Simulation summary

## AsN9 (021) surface [#14]
r2SCAN+rVV10 results
surface energy: 0.18 J/m²

## Cu4Au3Al (112) surface [#71]
r2SCAN results
work function φ: 4.71 eV